Calculations on monoclinic Hf0.5Zr0.5O2 (P21/c) missing 3.12% of its O atoms, with the resulting vacancies uncompensated (σ = 0, single SQS configuration, Hf16Zr16O62) with LDA (remark: not checked against measurements) yield a computed bandgap energy (counting any defect levels) of 0.8 eV.
With HSE06 on r2SCAN+rVV10 geometries, we obtain for monoclinic (P21/c) HfO2 (clamped to the polar phase's (001) plane at -3% biaxial strain, in its own lowest orientation) (remark: not checked against measurements) a computed bandgap energy of 5.7 eV.
With HSE, we obtain for polar orthorhombic (Pca21) Hf0.5Zr0.5O2 with Eu on 18.8% of the cation sites and compensating vacancies on 4.69% of the O sites (stress-free, one quasi-random Hf13Zr13Eu6O61 cell) (remark: not checked against measurements; the polar phase is strongly distorted; a more distorted form of the stress-free polar phase is lower; 4f levels left out) a computed bandgap energy (counting any defect levels) of 5.4 eV.
With r²SCAN, we obtain for polar o-phase (Pca21) HfO2 containing uncompensated O vacancies at a site concentration of 1.56% (epitaxial (001) film, in-plane biaxial strain of +2%, Hf32O63 supercell) (remark: not checked against measurements) a computed bandgap energy (counting any defect levels) of 2.0 eV.
With HSE06 on r2SCAN+rVV10 geometries, we obtain for Be-doped polar orthorhombic Hf0.5Zr0.5O2 (Pca2₁) with Be on 6.25% of cation sites and charge-compensating vacancies on 3.12% of O sites (zero stress, single Hf15Zr15Be2O62 SQS, lowest-energy unconstrained switching path found, 32 f.u. reversed) (remark: the saddle is unconfirmed) a computed bandgap energy (at the transition state) of 5.0 eV.
Calculations on h-BN-like Al0.75Sc0.25N with 25% Ga substitution on the cation sublattice, layers constrained to be planar (σ = 0, single SQS configuration, Al24Sc12Ga12N48) with HSE06 on r2SCAN+rVV10 geometries (remark: this method missed its lab check) yield a computed bandgap energy (counting any defect levels) of 3.2 eV.
With GGA-PBEsol, we obtain for AlN (wurtzite), Ca content 16.7% and Si content 16.7% of cation sites ((0001) film, equibiaxial strain -1%, one SQS realization, cell contents Al32Ca8Si8N48) (remark: the same calculation in HSE06 missed its lab check) a computed bandgap energy (counting any defect levels) of 2.4 eV.
Calculations on h-BN-like AlN with 8.33% B substitution on the cation sublattice, layers constrained to be planar (lattice-matched in plane to wurtzite (0001), biaxially strained by +1%, one SQS supercell (Al44B4N48)) with LDA (remark: the same calculation in HSE06 missed its lab check) yield a computed bandgap energy (counting any defect levels) of 3.6 eV.
Calculations on wurtzite-structure ZnO with 16.7% of its cation sites occupied by Mg ((0001) epitaxial film, 0% biaxial strain, alloy modeled by one Zn40Mg8O48 SQS, polarization reversal of 48 formula units along the lowest path found without constraints) with HSE06 on r2SCAN+rVV10 geometries yield a computed bandgap energy (at the transition state) of 3.0 eV.
With HSE06 on r2SCAN+rVV10 geometries, we obtain for wurtzite GaN with Zn on 4.17% of the cation sites and Hf on 4.17% of the cation sites (stress-free, one quasi-random Ga44Zn2Hf2N48 cell, lowest unconstrained path found for polarization reversal in 48 formula units) a computed bandgap energy (at the transition state) of 2.9 eV.
With r2SCAN+rVV10, we obtain for non-polar orthorhombic (Pbcn) Hf0.5Zr0.5O2 with Sn on 6.25% of the cation sites and uncompensated vacancies on 3.12% of the O sites (stress-free, one quasi-random Hf15Zr15Sn2O62 cell) (remark: not checked against measurements) a computed bandgap energy (counting any defect levels) of 2.0 eV.
With HSE06 on r2SCAN+rVV10 geometries, we obtain for Ba-doped polar orthorhombic Hf0.5Zr0.5O2 (Pca2₁) with Ba on 6.25% of cation sites and charge-compensating vacancies on 3.12% of O sites ((001) film, equibiaxial strain -2%, one SQS realization, cell contents Hf15Zr15Ba2O62) (remark: not checked against measurements) a computed bandgap energy (counting any defect levels) of 5.4 eV.
Calculations on a 180° wall with an (100) wall plane in the polar o-phase (Pca2_1) of ZrO2 (tetragonal mode keeps its sign, polar-layer registry maintained, lattice strain of +3% in a and 0% in b, normal to the polar direction) with r2SCAN+rVV10 (remark: not checked against measurements) yield a computed bandgap energy (of a single domain, on the supercell's k-mesh) of 4.4 eV, a computed bandgap energy (with the walls, on the supercell's k-mesh) of 4.4 eV, a valence-band offset relative to a single domain of -0.01 eV and a conduction-band edge shift relative to a single domain of 0.03 eV.
Calculations on Pbca HfO2 doped with 3.12% Sn on the cation sublattice plus 3.12% uncompensated vacancies on the O sublattice (σ = 0, single SQS configuration, Hf31SnO62) with r2SCAN+rVV10 (remark: not checked against measurements) yield a computed bandgap energy (counting any defect levels) of 1.9 eV.
Calculations on Sr-substituted m-phase Hf0.5Zr0.5O2 (P21/c) with a Sr cation fraction of 3.12% and a compensating O-vacancy fraction of 1.56% (film constrained in plane to the (111) net of the polar phase, biaxially strained by +3%, own lowest-energy orientation, alloy modeled by one Zr16Hf15SrO63 SQS) with HSE06 on r2SCAN+rVV10 geometries (remark: not checked against measurements) yield a computed bandgap energy (counting any defect levels) of 5.2 eV.
With HSE06 on r2SCAN+rVV10 geometries, we obtain for Ca-doped polar orthorhombic ZrO2 (Pca2₁) with Ca on 3.12% of cation sites and charge-compensating vacancies on 1.56% of O sites (film constrained in plane to the (001) net of the polar phase, biaxially strained by -2%, own lowest-energy orientation, alloy modeled by one Zr31CaO63 SQS) (remark: not checked against measurements) a computed bandgap energy (counting any defect levels) of 5.1 eV.
Calculations on tetragonal (P42/nmc) HfO2 with Ga on 12.5% of the cation sites and Nb on 12.5% of the cation sites (stress-free, one quasi-random Hf24Ga4Nb4O64 cell) with HSE (remark: not checked against measurements; the tetragonal cell is distorted, and is tetragonal only on average) yield a computed bandgap energy (counting any defect levels) of 4.9 eV.
With HSE06 on r2SCAN+rVV10 geometries, we obtain for a stack of α-In2Se3-type In2S3 (fourfold side up), α-In2Se3-type In2S3 (fourfold side down) and α-In2Se3-type In2S3 (fourfold side down) (bottom to top) in AcBbA BaAcB AbBcA stacking (stacking order: bottom → top, anions: uppercase) (remark: not checked against measurements; rough, as the gap is nearly or fully closed) a computed bandgap energy of 0.1 eV.
Calculations on lanthanum-doped tetragonal Hf0.5Zr0.5O2 (space group P42/nmc) with La on 6.25% of its cation sites and compensating vacancies on 1.56% of its O sites (film constrained in plane to the (001) net of the polar phase, biaxially strained by -1%, own lowest-energy orientation, alloy modeled by one Hf15Zr15La2O63 SQS) with HSE06 on r2SCAN+rVV10 geometries (remark: not checked against measurements; the tetragonal cell is distorted, and is tetragonal only on average) yield a computed bandgap energy (counting any defect levels) of 5.6 eV.
Calculations on Sr-deficient SrHfO3 perovskite (1 Sr vacancy and 2 H on interstitial sites per 8 f.u.) (unstressed, most stable arrangement identified, Pm space group) with DD-PBE0 on r2SCAN+rVV10 geometries (remark: not checked against measurements) yield a computed bandgap energy of 6.2 eV.
With GGA-PBEsol, we obtain for Al-substituted m-phase ZrO2 (P21/c) with an Al cation fraction of 6.25% and a compensating O-vacancy fraction of 1.56% (film constrained in plane to the (111) net of the polar phase, biaxially strained by +3%, own lowest-energy orientation, alloy modeled by one Zr30Al2O63 SQS) (remark: not checked against measurements) a computed bandgap energy (counting any defect levels) of 3.7 eV.
With HSE06 on r2SCAN+rVV10 geometries, we obtain for wurtzite AlN with Mg on 8.33% of the cation sites and Si on 8.33% of the cation sites ((0001) film at +3% biaxial strain, one quasi-random Al40Mg4Si4N48 cell) (remark: this method missed its lab check) a computed bandgap energy (counting any defect levels) of 4.4 eV.
With HSE06 on r2SCAN+rVV10 geometries, we obtain for wurtzite-structure AlN with 16.7% of its cation sites occupied by B (σ = 0, Al40B8N48 SQS (one configuration), homogeneous P reversal, wurtzite → h-BN-like → inverted wurtzite) a computed bandgap energy (at the transition state) of 4.4 eV.
With r²SCAN, we obtain for wurtzite-structure Al0.67Sc0.33N with 16.7% of its cation sites occupied by B (σ = 0, single SQS configuration, Al24Sc16B8N48) (remark: the same calculation in HSE06 missed its lab check) a computed bandgap energy (counting any defect levels) of 2.5 eV.